First-principles data

Formula; Symmetry; System; Method; Calculated Eg [eV]
Ga3BP4; Pmm2; -; HSE06; 1.6
Al3GaSeTe5; Pm; keeping the GaSb3SeTe5 lattice; r2SCAN+rVV10; 0.4